ScPtCu in Cmcm / r²SCAN / crystal density: 10.26 g/cm³ / mean nearest-neighbor separation: 2.641 Å / lattice constant a: 4.205 Å / unit cell dimension b: 9.110 Å / c-axis lattice parameter: 5.131 Å / mean distance d_avg of the 11 nearest atoms from the Pt site: 2.777 Å
TiCuGaAl in Pmmm / PET-MAD-S 1.6 (machine-learned potential) (remark: without LO-TO splitting) / maximum zone-center phonon frequency (no LO-TO splitting): 359 cm⁻¹